Relaxed structures from a DFT study of V on Si's site at the C core of the 90° Shockley partial in SiC (F-43m)

They can include metastable forms and reference structures, such as a clean host or a free molecule. Learned potentials proposed many of the starting structures, and made any amorphous part.

The defect in the dipole's cell (C288Si287V, net moment 1 μB), relaxed in r2SCAN:
576
Lattice="15.0888 -15.1411 0.0158 16.9147 15.1411 -0.0209 0 0 12.3218" pbc="T T T"
Si 17.454 -12.285 0.011
Si 13.831 -9.782 0.008
C 8.442 -7.874 0.015
Si 15.608 -7.255 0.006
C 15.648 -5.364 0.005
C 20.932 -5.382 0.008
Si 22.706 -4.791 0.026
Si 6.6 -4.69 0.01
Si 17.437 -4.734 0.004
C 22.766 -2.903 0.032
C 27.847 -2.932 0.015
C 6.524 -2.8 0.006
C 17.547 -2.844 0.001
Si 2.872 -2.193 0.011
Si 14.038 -2.198 0.002
C 2.611 -0.307 0.032
C 14.299 -0.314 0.003
Si 0.805 0.321 0.003
Si 6.048 0.362 0.017
C 27.237 2.145 -0.002
C 16.278 2.211 -0.002
Si 18.078 2.845 -0.005
Si 12.824 2.896 0
C 18.153 4.735 0
C 23.54 4.709 0.032
C 12.867 4.761 0.006
Si 25.349 5.339 0.002
Si 14.63 5.375 0.003
Si 19.948 5.36 0.004
C 9.34 7.236 -0.002
C 14.637 7.251 0.006
C 19.966 7.258 0.002
Si 11.105 7.843 0.02
Si 16.4 7.887 0
Si 21.754 7.896 0.006
C 11.084 9.704 0.048
C 16.363 9.773 -0.004
C 21.73 9.796 -0.004
Si 12.83 10.344 0.009
Si 18.126 10.411 -0.007
C 18.029 12.299 -0.015
Si 14.467 12.905 -0.017
Si 10.915 0.499 0.138
Si 23.52 2.788 0.061
Si 24.539 -2.327 0.177
C 25.112 -0.527 0.716
Si 8.814 0.504 1.166
C 9.412 -2.73 1.448
C 26.619 -0.513 1.37
C 13.041 -12.938 1.542
Si 14.806 -12.297 1.548
C 14.734 -10.407 1.547
C 20.029 -10.368 1.53
Si 16.503 -9.773 1.547
C 11.13 -7.885 1.546
C 16.491 -7.885 1.545
C 21.776 -7.884 1.538
Si 12.93 -7.254 1.547
Si 18.262 -7.252 1.544
C 12.969 -5.352 1.547
C 18.295 -5.369 1.544
C 7.55 -5.292 1.547
Si 20.07 -4.754 1.547
Si 9.369 -4.658 1.508
Si 14.775 -4.73 1.546
C 20.156 -2.869 1.541
C 14.884 -2.837 1.548
Si 11.341 -2.151 1.526
Si 16.702 -2.204 1.539
C 22.181 -0.382 1.494
C 16.942 -0.318 1.526
Si 18.767 0.314 1.5
Si 30.163 0.308 1.509
C 3.257 2.229 1.533
C 13.648 2.218 1.541
C 18.958 2.202 1.529
C 8.448 2.317 1.466
Si 15.425 2.849 1.541
Si 20.788 2.811 1.536
Si 4.98 2.903 1.516
Si 10.2 2.944 1.525
C 15.495 4.735 1.542
C 20.843 4.716 1.543
C 26.24 4.668 1.537
C 10.219 4.792 1.539
Si 6.696 5.4 1.508
Si 11.989 5.376 1.545
Si 17.274 5.369 1.541
C 17.29 7.259 1.541
C 22.664 7.264 1.55
Si 13.749 7.867 1.548
Si 19.07 7.894 1.54
C 19.04 9.79 1.536
Si 15.463 10.393 1.537
Si 20.819 10.436 1.535
C 15.37 12.278 1.525
Si 17.107 12.931 1.523
C 16.881 14.821 1.516
Si 11.128 -9.804 1.55
Si 23.547 -7.298 1.551
Si 7.544 -7.224 1.558
C 23.546 -5.451 1.561
Si 25.298 -4.851 1.627
C 3.823 -2.81 1.555
Si 21.931 -2.274 1.557
Si 26.981 -2.348 1.572
Si 5.609 -2.141 1.568
C 5.334 -0.255 1.613
C 11.759 -0.3 1.589
Si 3.477 0.344 1.563
Si 13.503 0.327 1.559
C 24.374 2.115 1.649
Si 26.261 2.727 1.551
Si 22.649 5.344 1.57
C 11.99 7.237 1.557
C 13.716 9.741 1.552
C 25.277 -3.012 1.72
Si 23.927 0.226 1.894
C 9.093 -0.276 2.894
Si 8.602 -2.102 3.021
C 29.287 -0.34 3.018
Si 21.343 0.27 3.022
Si 27.419 0.255 2.977
Si 7.577 2.946 3.014
C 7.579 4.8 3.042
C 15.709 -12.926 3.087
Si 17.46 -12.287 3.091
C 12.048 -10.422 3.087
C 17.393 -10.402 3.086
Si 13.832 -9.783 3.087
Si 19.148 -9.761 3.081
C 8.441 -7.88 3.095
C 13.823 -7.887 3.086
C 19.132 -7.889 3.083
Si 15.608 -7.257 3.085
Si 20.896 -7.275 3.081
Si 10.237 -7.229 3.083
C 15.648 -5.366 3.084
C 20.907 -5.417 3.086
C 10.258 -5.3 3.07
Si 22.673 -4.847 3.093
Si 12.083 -4.703 3.086
Si 17.434 -4.736 3.084
Si 6.652 -4.632 3.093
C 22.682 -3.02 3.091
C 27.86 -2.918 3.114
C 12.168 -2.805 3.096
C 17.539 -2.848 3.081
C 6.646 -2.665 3.091
Si 2.865 -2.195 3.088
Si 14.028 -2.192 3.09
Si 19.33 -2.223 3.078
C 2.62 -0.305 3.086
C 14.3 -0.309 3.111
C 19.55 -0.334 3.057
Si 0.818 0.323 3.069
Si 10.866 0.345 3.092
Si 16.108 0.323 3.086
C 11.015 2.235 3.06
C 16.285 2.211 3.078
C 21.655 2.16 3.096
C 27.24 2.159 3.063
C 5.82 2.352 3.068
Si 18.084 2.842 3.074
Si 29.028 2.818 3.059
Si 12.79 2.851 3.076
C 12.847 4.731 3.084
C 18.157 4.736 3.078
C 23.542 4.689 3.126
Si 25.35 5.332 3.084
Si 9.342 5.396 3.074
Si 14.619 5.359 3.083
Si 19.953 5.363 3.082
C 9.339 7.248 3.083
C 14.63 7.24 3.086
C 19.975 7.269 3.079
Si 11.11 7.839 3.104
Si 16.396 7.881 3.081
Si 21.769 7.914 3.084
C 11.096 9.69 3.132
C 16.36 9.769 3.077
C 21.761 9.836 3.075
Si 12.833 10.348 3.099
Si 18.123 10.408 3.073
C 18.025 12.297 3.064
Si 14.471 12.912 3.061
Si 6.012 0.501 3.215
Si 23.529 2.764 3.182
Si 24.364 -2.349 3.265
C 23.838 -0.513 3.749
Si 8.105 0.51 4.25
C 22.304 -0.501 4.41
C 8.437 2.32 4.549
C 13.035 -12.939 4.622
Si 14.805 -12.301 4.627
C 14.732 -10.409 4.628
C 20.028 -10.364 4.63
Si 11.148 -9.78 4.628
Si 16.502 -9.775 4.627
C 11.14 -7.871 4.622
C 16.488 -7.888 4.626
C 21.778 -7.882 4.621
Si 18.259 -7.256 4.623
Si 23.548 -7.287 4.638
Si 7.543 -7.227 4.635
Si 12.936 -7.248 4.624
C 12.974 -5.352 4.622
C 18.289 -5.376 4.624
C 23.547 -5.431 4.645
C 7.55 -5.296 4.632
Si 20.063 -4.768 4.624
Si 9.366 -4.661 4.622
Si 14.778 -4.73 4.624
C 20.139 -2.893 4.622
C 3.806 -2.827 4.623
C 14.889 -2.841 4.624
C 9.404 -2.733 4.619
Si 21.91 -2.329 4.613
Si 26.966 -2.278 4.636
Si 16.702 -2.205 4.622
Si 5.574 -2.142 4.628
C 26.741 -0.384 4.555
C 16.942 -0.319 4.621
Si 3.415 0.336 4.646
Si 13.44 0.338 4.648
Si 18.743 0.316 4.603
Si 30.156 0.308 4.574
C 3.25 2.23 4.622
C 13.637 2.219 4.621
C 18.947 2.206 4.617
Si 15.423 2.845 4.618
Si 20.772 2.825 4.619
Si 26.338 2.808 4.635
Si 4.976 2.909 4.62
Si 10.193 2.898 4.598
C 15.493 4.732 4.622
C 20.837 4.725 4.625
C 26.277 4.714 4.619
C 10.215 4.764 4.609
Si 22.644 5.349 4.645
Si 6.697 5.399 4.594
Si 11.984 5.364 4.627
Si 17.273 5.365 4.619
C 11.989 7.228 4.639
C 17.289 7.256 4.62
C 22.662 7.267 4.628
Si 13.75 7.861 4.629
Si 19.068 7.89 4.619
C 13.721 9.733 4.631
C 19.036 9.783 4.613
Si 15.465 10.393 4.618
Si 20.813 10.428 4.613
C 15.374 12.283 4.606
Si 17.112 12.932 4.603
C 16.89 14.824 4.586
Si 25.305 -4.832 4.683
C 25.283 -2.979 4.737
Si 11.298 -2.154 4.651
C 5.161 -0.281 4.681
C 11.579 -0.27 4.695
C 24.556 2.145 4.737
Si 24.997 0.259 4.952
C 7.824 -0.283 5.961
Si 21.509 0.265 6.045
Si 8.32 -2.136 6.093
C 19.636 -0.337 6.103
C 29.362 -0.341 6.128
Si 27.569 0.261 6.088
C 21.686 2.164 6.134
C 5.872 2.257 6.144
Si 7.586 2.933 6.102
C 7.578 4.788 6.128
Si 9.344 5.383 6.148
C 18.031 12.299 6.147
Si 14.474 12.905 6.145
C 15.705 -12.926 6.171
Si 17.455 -12.285 6.172
C 12.052 -10.414 6.17
C 17.393 -10.397 6.168
Si 13.835 -9.778 6.17
Si 19.146 -9.743 6.163
C 8.442 -7.876 6.176
C 13.823 -7.882 6.167
C 19.137 -7.87 6.164
Si 15.608 -7.255 6.167
Si 20.907 -7.256 6.162
Si 10.241 -7.237 6.163
C 15.647 -5.364 6.166
C 20.93 -5.382 6.167
C 10.273 -5.325 6.15
Si 22.703 -4.789 6.183
Si 6.6 -4.69 6.171
Si 12.093 -4.714 6.162
Si 17.435 -4.734 6.164
C 22.758 -2.901 6.185
C 27.85 -2.923 6.17
C 6.524 -2.8 6.166
C 12.199 -2.823 6.162
C 17.543 -2.845 6.162
Si 2.873 -2.193 6.172
Si 14.038 -2.198 6.164
Si 19.341 -2.22 6.154
C 2.613 -0.306 6.194
C 14.299 -0.315 6.166
Si 0.808 0.322 6.167
Si 16.099 0.322 6.155
Si 6.048 0.362 6.178
C 16.279 2.21 6.16
C 27.264 2.158 6.166
C 11.071 2.344 6.154
Si 18.078 2.844 6.155
Si 23.54 2.768 6.216
Si 29.041 2.83 6.154
Si 12.824 2.895 6.161
C 18.152 4.735 6.161
C 23.545 4.693 6.183
C 12.868 4.76 6.167
Si 25.35 5.337 6.162
Si 14.63 5.374 6.164
Si 19.947 5.36 6.163
C 9.341 7.238 6.158
C 14.638 7.25 6.168
C 19.965 7.258 6.161
Si 11.106 7.845 6.179
Si 16.401 7.887 6.161
Si 21.753 7.898 6.164
C 11.086 9.706 6.205
C 16.365 9.773 6.158
C 21.729 9.797 6.155
Si 12.831 10.349 6.167
Si 18.127 10.411 6.154
Si 24.528 -2.327 6.324
Si 10.915 0.499 6.299
C 25.065 -0.505 6.753
Si 8.814 0.504 7.327
C 26.59 -0.501 7.479
C 9.412 -2.729 7.609
C 22.176 -0.372 7.643
C 8.448 2.317 7.627
C 13.047 -12.936 7.708
Si 14.809 -12.296 7.712
C 14.736 -10.406 7.709
C 20.029 -10.368 7.692
Si 11.129 -9.802 7.711
Si 16.504 -9.772 7.708
C 11.13 -7.884 7.707
C 16.491 -7.885 7.706
C 21.776 -7.884 7.699
Si 12.931 -7.253 7.708
Si 18.262 -7.251 7.705
Si 23.547 -7.298 7.711
Si 7.544 -7.222 7.717
C 12.969 -5.351 7.708
C 18.295 -5.369 7.705
C 23.544 -5.45 7.72
C 7.55 -5.291 7.707
Si 20.07 -4.754 7.706
Si 9.369 -4.657 7.668
Si 14.776 -4.729 7.708
C 20.156 -2.868 7.701
C 3.824 -2.809 7.716
C 14.885 -2.836 7.71
Si 21.931 -2.269 7.714
Si 26.972 -2.336 7.716
Si 11.341 -2.151 7.688
Si 16.704 -2.204 7.702
Si 5.609 -2.141 7.729
C 16.947 -0.318 7.691
Si 3.478 0.344 7.725
Si 13.504 0.327 7.721
Si 18.773 0.313 7.664
Si 30.168 0.311 7.676
C 3.257 2.229 7.694
C 13.648 2.218 7.702
C 18.96 2.202 7.689
Si 26.264 2.731 7.71
Si 15.425 2.848 7.702
Si 20.79 2.813 7.689
Si 4.98 2.903 7.678
Si 10.199 2.944 7.686
C 15.496 4.734 7.704
C 20.843 4.718 7.699
C 26.241 4.671 7.697
C 10.219 4.792 7.699
Si 22.648 5.349 7.717
Si 6.696 5.4 7.669
Si 11.989 5.376 7.705
Si 17.274 5.369 7.701
C 11.99 7.238 7.717
C 17.291 7.259 7.702
C 22.664 7.268 7.703
Si 13.749 7.867 7.708
Si 19.07 7.894 7.7
C 13.716 9.742 7.71
C 19.041 9.79 7.697
Si 15.463 10.393 7.698
Si 20.82 10.436 7.695
C 15.371 12.278 7.687
Si 17.108 12.931 7.686
C 16.884 14.821 7.681
Si 25.297 -4.851 7.781
C 5.334 -0.255 7.774
C 11.759 -0.299 7.751
C 24.374 2.123 7.807
C 25.273 -3.009 7.862
Si 23.935 0.248 7.988
C 9.093 -0.276 9.055
Si 27.375 0.252 9.14
C 12.046 -10.423 9.248
C 17.392 -10.402 9.248
Si 13.831 -9.783 9.248
Si 19.147 -9.762 9.242
C 13.823 -7.887 9.247
C 19.131 -7.889 9.244
Si 15.609 -7.256 9.246
Si 20.895 -7.277 9.242
Si 10.237 -7.226 9.244
C 15.65 -5.365 9.246
C 20.905 -5.419 9.246
C 10.259 -5.298 9.231
Si 12.084 -4.702 9.248
Si 17.437 -4.734 9.245
C 22.682 -3.025 9.25
C 17.546 -2.845 9.243
Si 2.865 -2.196 9.25
Si 19.339 -2.221 9.241
Si 8.602 -2.102 9.182
C 2.62 -0.306 9.249
C 19.573 -0.331 9.225
C 29.27 -0.339 9.173
Si 0.817 0.323 9.233
Si 16.11 0.324 9.248
Si 21.371 0.285 9.182
C 11.015 2.236 9.221
C 16.286 2.211 9.239
C 27.23 2.158 9.225
C 5.82 2.351 9.229
Si 18.086 2.843 9.234
Si 29.022 2.815 9.221
Si 7.577 2.946 9.175
Si 12.79 2.852 9.237
C 12.847 4.731 9.245
C 18.159 4.737 9.239
C 7.578 4.8 9.203
Si 25.348 5.339 9.243
Si 9.342 5.395 9.235
Si 14.619 5.36 9.243
Si 19.955 5.364 9.241
C 9.338 7.248 9.244
C 14.63 7.241 9.246
C 19.976 7.269 9.24
Si 16.396 7.882 9.242
Si 21.77 7.914 9.243
C 16.36 9.769 9.238
C 21.762 9.836 9.235
Si 18.123 10.408 9.235
C 18.024 12.296 9.226
Si 14.463 12.914 9.218
C 15.71 -12.926 9.251
Si 17.46 -12.287 9.254
C 8.442 -7.874 9.254
Si 22.671 -4.853 9.254
Si 6.653 -4.632 9.253
C 27.851 -2.917 9.262
C 12.169 -2.804 9.257
C 6.646 -2.665 9.252
Si 14.029 -2.191 9.252
C 14.302 -0.308 9.273
Si 10.866 0.346 9.253
C 21.654 2.173 9.253
Si 23.512 2.803 9.325
C 23.534 4.715 9.27
Si 11.108 7.84 9.263
C 11.092 9.691 9.289
Si 12.829 10.349 9.255
Si 24.377 -2.382 9.403
Si 6.012 0.501 9.376
C 23.878 -0.563 9.771
Si 8.105 0.51 10.411
C 22.375 -0.49 10.574
C 26.716 -0.432 10.709
Si 30.141 0.305 10.732
C 8.437 2.32 10.71
C 16.882 14.824 10.746
C 13.029 -12.941 10.783
Si 14.801 -12.302 10.789
C 14.73 -10.411 10.789
C 20.027 -10.365 10.791
Si 11.145 -9.779 10.788
Si 16.501 -9.775 10.788
C 11.14 -7.87 10.783
C 16.489 -7.887 10.787
C 21.777 -7.883 10.782
Si 18.26 -7.255 10.784
Si 23.546 -7.29 10.799
Si 7.544 -7.224 10.796
Si 12.936 -7.247 10.785
C 12.975 -5.351 10.783
C 18.293 -5.373 10.786
C 23.544 -5.436 10.807
C 7.55 -5.295 10.793
Si 20.068 -4.765 10.785
Si 25.302 -4.84 10.846
Si 9.366 -4.66 10.783
Si 14.779 -4.729 10.785
C 20.155 -2.885 10.784
C 3.806 -2.828 10.784
C 14.892 -2.84 10.785
C 9.405 -2.732 10.78
Si 21.934 -2.329 10.78
Si 26.966 -2.292 10.797
Si 11.298 -2.153 10.812
Si 16.706 -2.204 10.783
Si 5.574 -2.142 10.789
C 5.161 -0.281 10.843
C 16.949 -0.318 10.782
Si 3.415 0.336 10.807
Si 13.439 0.339 10.809
Si 18.752 0.318 10.765
C 3.251 2.229 10.783
C 13.637 2.22 10.782
C 18.948 2.208 10.778
Si 15.423 2.846 10.778
Si 20.769 2.828 10.78
Si 26.312 2.808 10.786
Si 4.976 2.909 10.781
Si 10.193 2.899 10.759
C 15.493 4.733 10.782
C 20.837 4.727 10.786
C 26.275 4.721 10.779
C 10.215 4.764 10.77
Si 6.697 5.397 10.755
Si 11.984 5.365 10.787
Si 17.274 5.366 10.78
Si 22.643 5.357 10.804
C 11.988 7.23 10.799
C 17.289 7.256 10.781
C 22.662 7.271 10.789
Si 13.748 7.862 10.788
Si 19.069 7.889 10.78
C 13.717 9.735 10.79
C 19.036 9.782 10.774
Si 15.462 10.394 10.777
Si 20.814 10.426 10.774
C 15.368 12.283 10.764
Si 17.107 12.932 10.763
C 25.279 -2.988 10.898
C 11.578 -0.269 10.855
C 24.495 2.255 10.862
V 24.841 0.294 11.171
C 7.824 -0.283 12.122
Si 27.523 0.238 12.249
Si 21.527 0.272 12.224
C 15.704 -12.927 12.331
C 12.046 -10.42 12.33
C 17.392 -10.398 12.329
Si 19.146 -9.744 12.324
C 13.822 -7.885 12.328
C 19.137 -7.87 12.325
Si 20.907 -7.256 12.323
Si 10.242 -7.237 12.324
C 10.274 -5.325 12.311
Si 12.093 -4.714 12.323
C 12.199 -2.823 12.322
Si 19.347 -2.219 12.315
Si 8.32 -2.136 12.254
C 19.648 -0.335 12.264
C 29.343 -0.342 12.284
Si 16.098 0.323 12.313
C 21.679 2.168 12.3
C 5.872 2.256 12.306
C 11.071 2.344 12.315
Si 29.026 2.82 12.31
Si 7.586 2.932 12.263
C 7.577 4.788 12.289
Si 9.343 5.383 12.309
